Computed values

## CuPtSb (Cmce), (110) surface, 9.8 Å film
r²SCAN+D3(BJ) results
work function: 4.6 eV

## ScPtGe(001) surface (Pnma), 7.4 Å film
WC results
work function: 3.2 eV

## Sr3In4Ga2 (C2/m), (010) surface, 4.9 Å film
r²SCAN+SOC results
work function: 3.3 eV

## KYbS₂, (11-20) film, about 8 Å thick
GGA-PBEsol results
work function: 4.6 eV